Calculated properties

YMg2Au4Zn (space group R-3m, #166) by r²SCAN → interband part of Im ε(ω) at a photon energy of 3 eV 9.6, interband part of Im ε(ω) at a photon energy of 5 eV 4.6
Sr3ScV2O9 (space group P-3m1, #164) by r2SCAN+U → interband part of Im ε(ω) at a photon energy of 0.5 eV 7.8, interband part of Im ε(ω) at a photon energy of 0.75 eV 2.5, interband part of Im ε(ω) at a photon energy of 1 eV 1.1, interband part of Im ε(ω) at a photon energy of 1.25 eV 0.23, interband part of Im ε(ω) at a photon energy of 1.5 eV 0.01, interband part of Im ε(ω) at a photon energy of 2 eV 0.03
FePt3 (space group P63/mmc, #194) by r²SCAN → interband part of Im ε(ω) at a photon energy of 0.5 eV 78, interband part of Im ε(ω) at a photon energy of 0.75 eV 42, interband part of Im ε(ω) at a photon energy of 1 eV 28, interband part of Im ε(ω) at a photon energy of 1.25 eV 27, interband part of Im ε(ω) at a photon energy of 1.5 eV 35, interband part of Im ε(ω) at a photon energy of 2 eV 41
Ag3In2Sn2 (space group C2/m, #12) by r²SCAN → interband part of Im ε(ω) at a photon energy of 0.5 eV 90, interband part of Im ε(ω) at a photon energy of 0.75 eV 81, interband part of Im ε(ω) at a photon energy of 1 eV 65, interband part of Im ε(ω) at a photon energy of 1.25 eV 42, interband part of Im ε(ω) at a photon energy of 1.5 eV 34, interband part of Im ε(ω) at a photon energy of 2 eV 20
Sc3Cu4Ga2 (space group P-3m1, #164) by r²SCAN → interband part of Im ε(ω) at a photon energy of 3 eV 12, interband part of Im ε(ω) at a photon energy of 5 eV 9.8
Cu8SnS8 (space group P-4m2, #115) by r²SCAN → interband part of Im ε(ω) at a photon energy of 3 eV 1.9, interband part of Im ε(ω) at a photon energy of 5 eV 6.4
MgRhIrIn (space group F-43m) by r²SCAN → interband part of Im ε(ω) at a photon energy of 0.5 eV 18, interband part of Im ε(ω) at a photon energy of 0.75 eV 17, interband part of Im ε(ω) at a photon energy of 1 eV 15, interband part of Im ε(ω) at a photon energy of 1.25 eV 18, interband part of Im ε(ω) at a photon energy of 1.5 eV 20, interband part of Im ε(ω) at a photon energy of 2 eV 16
MgNiPt2 (space group I4/mmm, #139) by r²SCAN → interband part of Im ε(ω) at a photon energy of 0.5 eV 44, interband part of Im ε(ω) at a photon energy of 0.75 eV 28, interband part of Im ε(ω) at a photon energy of 1 eV 32, interband part of Im ε(ω) at a photon energy of 1.25 eV 37, interband part of Im ε(ω) at a photon energy of 1.5 eV 27, interband part of Im ε(ω) at a photon energy of 2 eV 21
BaGa2Ge2 (space group P-3m1) by r²SCAN → interband part of Im ε(ω) at a photon energy of 3 eV 20, interband part of Im ε(ω) at a photon energy of 5 eV 8.6
CaScAu2Ga2 (space group P-3m1) by r²SCAN → interband part of Im ε(ω) at a photon energy of 3 eV 14, interband part of Im ε(ω) at a photon energy of 5 eV 8.4
Sc6RuSb2 (space group P-62m) by r²SCAN → interband part of Im ε(ω) at a photon energy of 0.5 eV 52, interband part of Im ε(ω) at a photon energy of 0.75 eV 42, interband part of Im ε(ω) at a photon energy of 1 eV 30, interband part of Im ε(ω) at a photon energy of 1.25 eV 28, interband part of Im ε(ω) at a photon energy of 1.5 eV 19, interband part of Im ε(ω) at a photon energy of 2 eV 9.7
SrCa2LaPd (space group P4/mmm, #123) by r²SCAN → interband part of Im ε(ω) at a photon energy of 3 eV 4.5, interband part of Im ε(ω) at a photon energy of 5 eV 3.3
MgIr2Ge (space group P4/mmm, #123) by r²SCAN → interband part of Im ε(ω) at a photon energy of 3 eV 16, interband part of Im ε(ω) at a photon energy of 5 eV 7.5
Ba4PdSi3 (space group Pmm2, #25) by r²SCAN → interband part of Im ε(ω) at a photon energy of 3 eV 12, interband part of Im ε(ω) at a photon energy of 5 eV 5.3
La4Ni2Ag5 (space group P2/m, #10) by r²SCAN → interband part of Im ε(ω) at a photon energy of 0.5 eV 76, interband part of Im ε(ω) at a photon energy of 0.75 eV 43, interband part of Im ε(ω) at a photon energy of 1 eV 34, interband part of Im ε(ω) at a photon energy of 1.25 eV 26, interband part of Im ε(ω) at a photon energy of 1.5 eV 21, interband part of Im ε(ω) at a photon energy of 2 eV 15
KCu6P2 (space group P4/mmm, #123) by r²SCAN → interband part of Im ε(ω) at a photon energy of 3 eV 7.4, interband part of Im ε(ω) at a photon energy of 5 eV 4.8
Bi3Te4 (space group Cmmm, #65) by r2SCAN+rVV10 → interband part of Im ε(ω) at a photon energy of 0.5 eV 6.3, interband part of Im ε(ω) at a photon energy of 0.75 eV 1.7, interband part of Im ε(ω) at a photon energy of 1 eV 1.2, interband part of Im ε(ω) at a photon energy of 1.25 eV 7.8, interband part of Im ε(ω) at a photon energy of 1.5 eV 37, interband part of Im ε(ω) at a photon energy of 2 eV 37
Pd5Cu4Al (space group P4/mmm, #123) by r²SCAN → interband part of Im ε(ω) at a photon energy of 0.5 eV 58, interband part of Im ε(ω) at a photon energy of 0.75 eV 40, interband part of Im ε(ω) at a photon energy of 1 eV 32, interband part of Im ε(ω) at a photon energy of 1.25 eV 34, interband part of Im ε(ω) at a photon energy of 1.5 eV 33, interband part of Im ε(ω) at a photon energy of 2 eV 17
ScNbFe4 (space group F-43m, #216) by r²SCAN → interband part of Im ε(ω) at a photon energy of 0.5 eV 31, interband part of Im ε(ω) at a photon energy of 0.75 eV 32, interband part of Im ε(ω) at a photon energy of 1 eV 45, interband part of Im ε(ω) at a photon energy of 1.25 eV 32, interband part of Im ε(ω) at a photon energy of 1.5 eV 35, interband part of Im ε(ω) at a photon energy of 2 eV 30
Sr2CaPd9 (space group R-3m) by r²SCAN → interband part of Im ε(ω) at a photon energy of 0.5 eV 48, interband part of Im ε(ω) at a photon energy of 0.75 eV 36, interband part of Im ε(ω) at a photon energy of 1 eV 45, interband part of Im ε(ω) at a photon energy of 1.25 eV 35, interband part of Im ε(ω) at a photon energy of 1.5 eV 25, interband part of Im ε(ω) at a photon energy of 2 eV 19
Ta2VRh9 (space group P4/mmm, #123) by r²SCAN → interband part of Im ε(ω) at a photon energy of 0.5 eV 24, interband part of Im ε(ω) at a photon energy of 0.75 eV 32, interband part of Im ε(ω) at a photon energy of 1 eV 56, interband part of Im ε(ω) at a photon energy of 1.25 eV 47, interband part of Im ε(ω) at a photon energy of 1.5 eV 50, interband part of Im ε(ω) at a photon energy of 2 eV 46
Mg2HfZr3N6 (space group C2/m) by r²SCAN → interband part of Im ε(ω) at a photon energy of 0.5 eV 7.2, interband part of Im ε(ω) at a photon energy of 0.75 eV 1.7, interband part of Im ε(ω) at a photon energy of 1 eV 1.6, interband part of Im ε(ω) at a photon energy of 1.25 eV 1.8, interband part of Im ε(ω) at a photon energy of 1.5 eV 1.4, interband part of Im ε(ω) at a photon energy of 2 eV 0.82
Ca2ZnGe2 (space group C2/m, #12) by r²SCAN → interband part of Im ε(ω) at a photon energy of 3 eV 22, interband part of Im ε(ω) at a photon energy of 5 eV 5.9
Y5PtIn2 (space group Pbam) by r²SCAN → interband part of Im ε(ω) at a photon energy of 0.5 eV 60, interband part of Im ε(ω) at a photon energy of 0.75 eV 39, interband part of Im ε(ω) at a photon energy of 1 eV 36, interband part of Im ε(ω) at a photon energy of 1.25 eV 30, interband part of Im ε(ω) at a photon energy of 1.5 eV 20, interband part of Im ε(ω) at a photon energy of 2 eV 16